Calculated properties

Tl3PS4 (P-1) / r²SCAN+rVV10 / shear modulus G: 9 GPa / Young's modulus: 25 GPa
Cs$_3$RuO$_5$ (Ibam) / DFT-r2SCAN / mass per unit volume: 4.63 g/cm3 / E$_{coh}$ per atom: 3.86 eV atom⁻¹
Rb$_4$CoO$_2$F$_3$ (P4/nmm) / DFT-r2SCAN / mass per unit volume: 4.21 g/cm3 / energy relative to competing phases: 20 meV per atom / E$_{coh}$ per atom: 3.88 eV atom⁻¹
LaRhB (P6$_3$/mmc) / DFT-PBE / volume: 18.1 Å3/atom
RbV(CO$_3$)$_2$ (R-3m) / r²SCAN+rVV10 / ΔE$_f$: -1.94 eV atom⁻¹
ordered MnGa$_{0.6}$Al$_{0.4}$ (P4/mmm) / DFT-r2SCAN / mass per unit volume: 6.37 g/cm3 / energy relative to competing phases: 2 meV per atom / E$_{coh}$ per atom: 3.46 eV atom⁻¹ / DOS(E$_F$): 0.35 per eV per atom
Ga$_2$Zr$_3$N$_4$ (R-3m) / DFT-PBE / mass per unit volume: 6.80 g/cm3 / energy relative to competing phases: 242 meV per atom / E$_{coh}$ per atom: 6.01 eV atom⁻¹ / DOS(E$_F$): 0.37 per eV per atom
elpasolite Cs$_2$NaYF$_6$ / DFT-HSE06 / calculated VBM–CBM gap: 9.45 eV